First-principles data

compound & space group & system & functional & remark & result \\
\hline
WNi3(100) slab & I4/mmm, No. 139 & t_film = 5.3 Å & DFT-HSE06 & doubtful: it includes the strain energy of another functional's geometry & γ_surf 3.0 J/m2 \\
barium bismuth oxyborate & C2/m, No. 12 & - & MACE-MPA-0 (machine-learned potential) & - & G_VRH 18.04 GPa; polycrystalline Young's modulus (Hill) 47.31 GPa; ν_VRH 0.311; longitudinal wave velocity of the polycrystalline aggregate 3.267 km s⁻¹; transverse acoustic velocity vT in polycrystalline form 1.709 km s⁻¹; Debye temperature from elastic constants 225.1 K \\
Sc6AgTe2(10-10) slab & P-62m, No. 189 & t_film = 13.5 Å & rev-vdW-DF2 & - & DOS within ~0.2 eV of EF 1.345 states/eV per atom \\
chalcopyrite-type CuPN2 & - & iridium atom occupying a copper lattice site, substituted fraction x = 1/10 & DFT-HSE06 & - & calculated occupied-unoccupied gap 1.767 eV \\
Pt3SeTe5 & P31m & neutral Te vacancy (site 2 of 2), 27-atom cell & WC & - & DOS within ~0.4 eV of EF 0.411 states/eV per atom \\
Ba2Ag4Bi3Sb & P-4m2, No. 115 & - & r²SCAN+SOC & - & DOS within ~0.4 eV of EF 0.314 states/eV per atom \\
Ge2SiC & Pm, No. 6 & phosphorus atom occupying a silicon lattice site (next to 3 C), substituted fraction x = 1/6 & SG4 & - & DOS within ~0.4 eV of EF 0.118 states/eV per atom \\
MnAu2Ag6 & C2/m, No. 12 & - & DFT-r2SCAN & - & total magnetic moment per atom 0.5 μB/atom \\
Ti2Co & I4/mcm, No. 140 & - & DFT-PBEsol & - & DOS within ~0.4 eV of EF 1.343 states/eV per atom \\
HfTi2Ge2 & P4/mbm & - & r²SCAN+SOC & doubtful: it includes the strain energy of another functional's geometry & E_f -0.7 eV/atom \\
HfCoAl & P-62m & - & DFT-PBEsol & - & DOS within ~0.2 eV of EF 0.709 states/eV per atom; G_VRH 58.36 GPa; polycrystalline Young's modulus (Hill) 156.3 GPa; elastic tensor component C11 239.3 GPa; elastic tensor component C12 98.12 GPa; elastic tensor component C13 151.0 GPa \\
germanium nitride & I41/amd, No. 141 & iron atom occupying a germanium lattice site (4-fold site), substituted fraction x = 1/12 & vdW-DF2 & - & net spin magnetization integrated over the cell 4.001 μ_B; maximum atom-resolved spin moment 3.128 μ_B \\
YSc3In2N6 & C2, No. 5 & - & DFT-r2SCAN & - & lattice parameter along the a axis 5.671 Å; cell length b 9.868 Å; c-axis lattice parameter 5.625 Å \\
PdAg4Zn5 & P4/mmm, No. 123 & - & DFT-r2SCAN & - & lattice parameter along the a axis 3.123 Å; c-axis lattice parameter 15.56 Å; crystal density 9.457 g cm⁻³; nearest-neighbor distance averaged over all atoms 2.690 Å; shortest interatomic contact 2.628 Å \\
Ge4Se3Te & P21/m & sheet, 1 layer & DFT-HSE06 & - & calculated band gap 1.6 eV \\
Fr2KYBr6(110) slab & Fm-3m, No. 225 & t_film = 16.5 Å & SG4 & - & E_vac − E_CBM 2.1 eV \\
TiNbAl2 & P4/mmm, No. 123 & neutral niobium monovacancy, 32-site supercell, all Δμ = 0 relative to the elemental phases & DFT-HSE06 & doubtful: it includes the strain energy of another functional's geometry & energy of formation 1.9 eV \\
GaAl6As6Sb & R3m, No. 160 & neutral arsenic monovacancy (site 1 of 6), 42-site supercell, all Δμ = 0 relative to the elemental phases & DFT-PBEsol & doubtful & energy of formation 2.9 eV \\
Ti9ZnIn2 & P4/mmm, No. 123 & neutral titanium monovacancy (site 3 of 4), 24-site supercell, all Δμ = 0 relative to the elemental phases & DFT-HSE06 & doubtful: it includes the strain energy of another functional's geometry & energy of formation 1.7 eV \\
cubic perovskite BaNbO3 & - & antimony atom occupying a niobium lattice site, substituted fraction x = 1/7 & r²SCAN+SOC & - & DOS within ~0.4 eV of EF 0.222 states/eV per atom \\
CdHgZnTe3(11-20) slab & P3m1, No. 156 & t_film = 9.0 Å & WC & doubtful: it includes the strain energy of another functional's geometry & γ_surf 0.2 J/m2 \\
Y2PdGa & Fm-3m, No. 225 & neutral palladium monovacancy, periodic cell with 32 atoms & mBEEF & - & DOS within ~0.4 eV of EF 0.584 states/eV per atom \\
B2 NiMn & Pm-3m & Pb substituting for Ni, 1 in 16 & DFT-PBEsol & - & DOS within ~0.4 eV of EF 0.831 states/eV per atom; spin polarisation near the Fermi level -44.12 %; maximum atom-resolved spin moment 3.421 μ_B \\
ScNi2Zn10 & P-1, No. 2 & neutral scandium-on-nickel antisite (site 2 of 2), 26-site supercell, all Δμ = 0 relative to the elemental phases & DFT-r2SCAN & - & energy of formation 1.0 eV \\